Simulation summary

ordered Cd0.5Zn0.5Te [R3m] by bond-order (force field) → elastic Debye temperature θD 191.4 K